| formula | case | functional | remark | segregation energy at the most favorable segregation site, referenced to the lowest-energy bulk Rh site (negative means segregation is favorable) [eV] |
|---|---|---|---|---|
| Ag at the Σ3 (111)[1-10] symmetric tilt grain boundary (coherent twin) in fcc Rh | 1.33 solute atoms per nm² | RPBE | the same calculation in r2SCAN missed its lab check | -0.08 |